* orthorhombic CsTe3TmZn [Cmcm, #63], vanadium-for-Zn substitution: r²SCAN+rVV10 with HSE06 band edges zero-phonon line (ZPL) for electron capture at q = +1 1.45 eV, lattice reorganization energy λ (e⁻ capture, initial q = +1) 0.35 eV, mean phonon energy ħω for electron capture at q = +1 15 meV, S (Huang–Rhys, lower bound) for e⁻ capture at q = +1 24.2, classical CC-diagram barrier to nonradiative electron trapping by a defect of charge +1 0.85 eV, emission peak energy for radiative electron capture in charge state +1 1.10 eV
* tetragonal S2Si, Al-for-Si substitution (Al_Si): r²SCAN with HSE06 band edges (remark: further charges may be stable) luminescence band width at room temperature for capture of an electron by the defect with charge 0 0.41 eV
* hexagonal GaMnPt, (10-11) slab, Mn termination above Ga and, on the other side, Ga termination above Pt: r2SCAN meta-GGA avg. surface energy γs 1.55 J m-2, mean direction-averaged surface stress (tensile positive) 1.8 N/m
* orthorhombic Ca2Si, interstitial Li (Li_i), in the growth regime where the defect forms most readily: r²SCAN with HSE06 band edges defect formation energy of the +1 charge state for EF at the valence band edge 0.38 eV, defect formation energy of the 0 charge state for EF at the valence band edge 1.08 eV